DFT results

one Cl2 molecule on free-standing graphene with a six-atom hole (one ring) whose 6 rim atoms are replaced by N, at the transition state for passing through
functional: r2SCAN+rVV10
remark: within the noise
harmonic wavenumber of the guest with the sheet held still (4th highest mode): 72 cm-1
harmonic wavenumber of the guest with the sheet held still (5th highest mode, negative if imaginary): -14 cm-1

one Ne atom on free-standing monolayer h-BN with a four-atom hole (one N and its three neighbours) whose 6 rim atoms each carry one H, translocation transition state
functional: r2SCAN+rVV10
harmonic wavenumber of the guest with the sheet held still (highest mode): 280 cm-1
harmonic wavenumber of the guest with the sheet held still (2nd highest mode): 215 cm-1